Simulation summary

Compound; Case; Method; Shortest nonbonded distance from adsorbate Cl to surface H [Å]; Largest change in Si-Cl bond length on adsorption [Å]
SiMe3Cl adsorbed on β-Si3N4(0001) with 6.0 NH2 and 6.0 NH per nm²; undissociated, 0.67 molecules/nm²; r²SCAN+rVV10; 2.66; 0.020